## Mg2CdZn3O6 (space group P3m1), -1% biaxial strain in the (11-20) plane
PBEsol+D3 results
calculated band-gap energy: 1.48 eV

## Sc6BiSb (space group P-6m2)
GGA-PBE results
DOS near EF (about ±0.2 eV): 1.384 states/eV per atom